Crystal & Space group & Functional & Result \\
\hline
Ba3Nb4O12 & Im-3m & DFT (r2SCAN) & ρ_calc 6.09 g/cm^3; formation energy with respect to competing phases 7 meV atom⁻¹; cohesion energy 6.58 eV per atom; DOS at the Fermi level 0.19 per eV per atom \\
Pb2MnO4 & Fmm2 & r²SCAN+rVV10 & ρ_calc 9.59 g/cm^3; formation energy with respect to competing phases 78 meV atom⁻¹; cohesion energy 4.58 eV per atom \\
RbNaIn2Te4 & I422 & DFT (r2SCAN) & ρ_calc 5.05 g/cm^3; formation energy with respect to competing phases 20 meV atom⁻¹; cohesion energy 2.77 eV per atom \\
Ba2CaZr2O7 & Cc & DFT (r2SCAN) & ρ_calc 5.53 g/cm^3; formation energy with respect to competing phases 65 meV atom⁻¹; cohesion energy 6.59 eV per atom \\
Ta4RuC3 & R-3m & DFT (PBE) & ρ_calc 14.17 g/cm^3; formation energy with respect to competing phases 53 meV atom⁻¹; cohesion energy 8.37 eV per atom; DOS at the Fermi level 0.47 per eV per atom \\
LaFeO2 & R-3m & r²SCAN+U & ρ_calc 5.08 g/cm^3 \\
SrGaSiH & P3m1 & DFT (PBE) & ρ_calc 4.08 g/cm^3; formation energy with respect to competing phases -11 meV atom⁻¹; cohesion energy 3.18 eV per atom \\
BiBO3 & Ama2 & r²SCAN+rVV10 & ρ_calc 6.48 g/cm^3; formation energy with respect to competing phases 67 meV atom⁻¹; cohesion energy 5.46 eV per atom \\